First-principles data

We ran PET-MAD-S 1.6+D3(BJ) (machine-learned potential) on LiAsCl₆ [R3̄, No. 148] and found that its elastic stiffness coefficient c44 is 11.31 GPa, its Poisson's ratio (Voigt–Reuss–Hill average) is 0.246, its longitudinal wave speed cL in a polycrystal is 3.795 km s⁻¹, its speed of sound (shear waves, polycrystal) is 2.201 km s⁻¹ and its Debye characteristic temperature from elastic data is 260.8 K.

We ran PET-OMat-S (machine-learned potential) on In2AlP2As [I-4m2] and found that its elastic stiffness coefficient c44 is 42.57 GPa, its Poisson's ratio (Voigt–Reuss–Hill average) is 0.274, its theoretical Vickers hardness (Hv, empirical model) is 4.973 GPa, its longitudinal wave speed cL in a polycrystal is 4.962 km s⁻¹, its speed of sound (shear waves, polycrystal) is 2.767 km s⁻¹ and its Debye characteristic temperature from elastic data is 312.4 K.